Compound; System; Theory; Remark; Result
the reaction CH3Cl* → CH3* + Cl* on Sc/Si-terminated ScSi(010) (axes c < a < b); -; harmonic transition-state theory on rev-vdW-DF2; this method missed its lab check on barriers; log10 of the reaction probability per gas-surface collision at 300 °C 0.0
reaction Ru(acac)2(CO)2* → Ru(CH3C(O)CHC(CH2)O)(acac)(CO)2* + H* on Ru(0001) precovered with 1.9 acac per nm²; 1.59 nm² cell, acac: acetylacetonate; harmonic transition-state theory on optB88-vdW//rev-vdW-DF2; "the same calculation in rev-vdW-DF2 missed its lab check on clean surfaces' barriers; any barrier to entering the layer is left out; may be too fast, as any rise to the separated fragments isn't counted"; log10 of the reactive sticking coefficient at 300 °C, neglecting site blocking by the layer 0.0